First-principles data

In the lab, VB2 (C32, P6/mmm) at ambient pressure shows a = 3.01, c = 3.07 Å. In the lab, VB2 (P6/mmm) at ambient pressure shows a density of 5 g/cm³ (specific gravity). Within r²SCAN, AlB2-type VB2 (space group P6/mmm) (at 16 GPa) is found to have an a of 2.945 Å, a unit cell dimension c of 2.953 Å, a density of 5.431 g/cm^3, a mean NN distance of 1.884 Å and a mean distance between the vanadium site and the 12 closest atoms of 2.252 Å.
Sb₂RuCoO₆ (space group P4mm) (under 2 GPa) was studied in rev-vdW-DF2, where its a equals 3.720 Å, its unit cell dimension c equals 8.889 Å, its density equals 6.744 g/cm^3, its mean NN distance equals 1.989 Å, its shortest Co–neighbor distance in the first coordination shell equals 1.909 Å and its longest Co–X distance (X = first-shell neighbor) equals 1.962 Å.